Computed values

Calculations on the etch step *InCl2 + HCl(g) → *InCl2-Cl + H (on 1 O) (HCl splitting its H-Cl bond; once the site has reacted with 2 HCl) on clean bixbyite In2O3(111) surface (1.78 nm² supercell) with r²SCAN+rVV10 (remark: the reference surface relaxed to a lower form; charges from the smooth valence density) yield an atoms-in-molecules charge on the reacting indium atom in the transition structure of 1.92 e, an atoms-in-molecules charge on the reacting oxygen atom in the transition structure of -1.23 e, an atoms-in-molecules charge on the reacting chlorine atom in the transition structure of -0.42 e and an atoms-in-molecules charge on the reacting hydrogen atom in the transition structure of 0.39 e.

With DD-r²SCAN, we obtain for Tc_Ge in diamond-cubic Ge (total magnetic moment 1 μB for q = 0 and 0 μB for q = -1) a (0/−1) thermodynamic transition level above the valence band edge of 0.06 eV and a (0/−1) thermodynamic transition level below the conduction band edge of 0.64 eV.

With PBE0-D3(BJ)//ωB97X-D3(BJ), we obtain for the Mn(CF3)(CO)3⁺ (isomerized) + CO + 2e⁻ channel in electron-impact ionization of gas-phase Mn(CF3)(CO)4 (remark: not checked against measurements; a ground state's spin is unsure) a thermochemical threshold Eth(0 K) of 9.11 eV.

Calculations on Ru diffusion by exchange with a vacancy in cubic ScAl intermetallic in Pm-3m (starting from Ru_Sc + V_Sc, lowest-energy pair with Ru moved to the Al site) with RPBE on r²SCAN geometries (remark: not checked against measurements; may not be converged with the cell's size; the host rearranges differently round the pair and the lone vacancy) yield a vacancy–solute binding energy, positive for attraction of 0.18 eV.

With G0W0@ωB97X-D3(BJ)//ωB97X-D3(BJ), we obtain for gaseous RuBr(CO)3 (name: bromotricarbonylruthenium) (remark: not checked against measurements) a binding energy of occupied level 19 counted down from the HOMO, degenerate levels counted once of 35.2 eV and a binding energy of occupied level 20 counted down from the HOMO, degenerate levels counted once of 36.0 eV.

With ωB97M-V/SMD//B3LYP-D4, we obtain for hydrolysis of the B-O bond of [BF3-OSiH3]⁻, a cluster model of borosilicate glass, in water (model with 3 extra explicit waters, reacting directly in pure water without forming an adduct) (remark: this method missed its lab check) a largest free energy barrier at 25 °C measured from the reactants or any preceding minimum of 158.0 kJ mol⁻¹ and a log₁₀(k_TST/s⁻¹) per bond (pure H₂O, 25 °C) of -14.9.

With PBEsol on HSE06 geometries, we obtain for Os_Zr in monoclinic ZrO2 (charge 0, spin 1, about C1 symmetry, nucleus: O with 3 Zr at 2.07 to 2.15 Å, 2.81 Å from the atom with the most spin) an a_iso(¹⁷O) of -7.60 MHz, an axial component of the ¹⁷O hyperfine tensor, (A∥ − A_iso)/2 of -2.44 MHz, an eQV_zz/h at the ¹⁷O nucleus of 1.39 MHz and an atomic spin population (Voronoi partitioning) of 0.035 electrons.

Calculations on K migration by the vacancy mechanism in Os in P63/mmc (on Os's site, paired with a vacancy of Os) with r2SCAN yield a q_Bader(K) at the transition state of 0.51 e, a magnetic moment of K at the transition state of 0 μB, a V_rel (saddle point) of 6.6 Å^3 and a shortest K-Os interatomic distance at the saddle point of 2.65 Å.

Calculations on the reaction Ca-O + NH3 → Ca-NH2 + H-O of one molecule with one Ca-O bond in amorphous phase of CaMgSi2O6 (representative site with a 2.44 Å Ca–O bond, target Ca bound to 5 O, leaving O bound to 1 Si, 1 Mg and 2 Ca inclined at 90°, 95° and 123° to the bond) with r²SCAN+rVV10 (remark: a learned potential made the glass; other bonds change too; a higher saddle may lie on the way) yield a change in zero-point energy from the isolated gas molecule and empty glass to the transition state of 0.01 eV.

With HSE06 on r²SCAN geometries, we obtain for a Ga atom (bonded to 4 O at 1.80 to 1.90 Å) (the higher in coupling of 2 such) in a-Ga-Zn-O (cation ratio Ga:Zn = 2:1) (quenched structure 5, no defects) (remark: such values missed their lab check; a learned potential made the glass; the sign means little, as η is near 1) a ⁷¹Ga quadrupole coupling constant (C_Q) of 23.2 MHz.

Calculations on the bound vacancy–helium pair in hexagonal Co in P63/mmc (spin-polarized, FM order) with PBEsol on rescaled RPBE geometries (remark: not checked against measurements) yield a log₁₀ cv for 50% He trapping at 100 °C (cv in vacancies per host atom) of -33.9, a log₁₀ cv for 50% He trapping at 400 °C (cv in vacancies per host atom) of -18.7 and a log₁₀ cv for 50% He trapping at 800 °C (cv in vacancies per host atom) of -11.7.

With PBEsol, we obtain for the band of the symmetric N-C stretch of CH3 bonded to N (one mode per cell) at the reacting site after the step SiMe3* → SiMe2* + Me* (earlier: SiMe3(NMe2) dissociates at its bond to NMe2) on pristine Al(111) slab (1.1 nm² supercell) (remark: not checked against measurements; the product may have lower forms) an IIR per cell (E ⊥ surface) of 11 km/mol.

With r²SCAN molecular dynamics, we obtain for the recoil ejection of Si(OH) from the surface of amorphous SiO2 with 1.4 free OH per nm² (kick along the outward normal to the group Si(OH) as a whole, which has 3 Si-O bonds to the surface and whose Si lies 1.05 Å below the highest atom, 1.45 nm² cell at 0 K, one trajectory after a recoil of 20.29 eV, the departing fragment being the kicked atoms with any ligands that hung on them, less any that have broken away) (remark: a learned potential made the glass) a surface-normal kinetic energy of the escaping fragment at 90.88 fs of 0.97 eV and a surface-normal kinetic energy of the escaping fragment at 126.61 fs of 0.21 eV.

With HSE06 on r²SCAN geometries, we obtain for an O atom (bonded to 3 Ga; 3.56 Å from the defect) at interstitial H (charge -1; as H on metal; nearest metals Ga at 1.6 Å, Ga at 2.5 Å, Ga at 3.0 Å, Ga at 3.2 Å and Ga at 3.3 Å) in Ga2O3 (amorphous) (remark: such values missed their lab check; a learned potential made the glass; usually not the lowest form at this charge; includes a lasting rearrangement of the glass) a ¹⁷O C_Q of 5.61 MHz.

Calculations on N on O's site next to Ta on Hf's site in monoclinic HfO2 in P21/c (charge +1, spin 1/2, on the O site with 3 Hf at a mean 2.08 Å, about C1 symmetry, nucleus: O with 1 Ta at 1.94 Å and 2 Hf at 2.14 to 2.22 Å, 2.66 Å from the atom with the most spin) with HSE06 (remark: this charge is never the stable one) yield an a_iso(¹⁷O) of -14.9 MHz, an axial component of the ¹⁷O hyperfine tensor, (A∥ − A_iso)/2 of -10.1 MHz, an eQV_zz/h at the ¹⁷O nucleus of -1.51 MHz, an electric field gradient asymmetry parameter of 0.59, an atomic spin population (Voronoi partitioning) of 0.059 electrons and a s-orbital spin population in the atom's PAW sphere of 0.002 electrons.

With r²SCAN+rVV10//rev-vdW-DF2, we obtain for HCOOH(ads) → CHOH(ads) + O(ads) on Mo(110) at a CO precoverage of 7.1 nm⁻² (1.12 nm² surface supercell) (remark: the same calculation in rev-vdW-DF2 missed its lab check on clean surfaces' barriers; the barrier may be far too high, as the top wasn't joined to the reactant; no saddle, as the path falls straight to the products) an activation energy along the proposed path, from the adsorbed reactant of 0.45 eV and an energy at the proposed path's maximum minus that of the non-interacting adsorbed products of 1.65 eV.